Simulation summary

Calculations on wurtzite CdS in P63mc (+3% biaxial strain in the (0001) plane, other dimensions held) with DFT-PBE yield a mean nearest-neighbour distance of 2.610 Å, a shortest Cd–neighbor distance in the first coordination shell of 2.610 Å and a longest Cd–X distance (X = first-shell neighbor) of 2.623 Å.